{"formula": "Ga2AlP3", "sg": "P3m1", "case": "neutral Al interstitial, 24-atom cell, from the pure elements", "xc": "PET-OMat-S (machine-learned potential)", "formation energy [eV]": 2.80}
{"formula": "Au2InGa2", "sg": "P6_3/mmc", "case": "neutral gold antisite on the indium site, relative to the pure elements, supercell of 30 atoms", "xc": "DFT-r2SCAN", "formation energy [eV]": 0.85}
{"formula": "HfSnS4", "sg": "Imma", "case": "neutral sulfur vacancy (next to 1 Hf and 2 Sn), relative to the pure elements, supercell of 24 atoms", "xc": "DFT-PBE", "formation energy [eV]": 0.93}
{"formula": "Si6Ge5Sn", "sg": "P3m1", "case": "neutral germanium vacancy (site 1 of 5), relative to the pure elements, supercell of 36 atoms", "xc": "DFT-PBE", "remark": "doubtful", "formation energy [eV]": 2.72}